Simulation summary

Crystal; Symmetry; Case; Theory; Result
triclinic Cs₈Fe₈SnSi₁₅O₄₈; P1, No. 1; -; r2SCAN+U; volume 16.8 Å³/atom
tetragonal Hg₄TeSe₂S; I4̄2m, No. 121; neutral vacancy on the mercury sublattice (VHg), at the Hg-rich extreme; r2SCAN+rVV10; formation energy 1.47 eV
NaSr5Mn6O18; P63/mcm; -; r2SCAN meta-GGA; "shear modulus 74 GPa; Young's modulus 189 GPa"
Sr2AlNbO6; Fm-3m; (311) surface; r2SCAN meta-GGA; surface energy 1.39 J/m2
monoclinic BaSr₂As₂S₆; Cc, No. 9; -; HSE06 hybrid DFT; computed band gap 2.97 eV
tetragonal Ac₃Co₂Ni₄B₆C₃; I4/mmm, No. 139; -; DFT (PBEsol); computed band gap 0.00 eV
Na6LiAl3Ge2O12; P1; (111) surface; r2SCAN meta-GGA; surface energy 1.11 J/m2
monoclinic NiPtSi₂; P2₁/m, No. 11; -; r2SCAN meta-GGA; "shear modulus 86 GPa; Young's modulus 225 GPa"
TaNiPd; P4/nmm; -; OFR2; formation energy -0.38 eV/atom
trigonal Sc₇WN₉; P312, No. 149; (21̄1̄2) slab; r2SCAN meta-GGA; surface energy 1.17 J/m2
tetragonal Ta₃Co₂Ni₄; I4/mmm, No. 139; -; r2SCAN meta-GGA; formation energy -0.22 eV/atom
cubic Rh₂Pd₆ZnIn₇; Fd3̄m, No. 227; (110) slab; r2SCAN meta-GGA; adsorption energy of whole H2 in r2SCAN -0.45 eV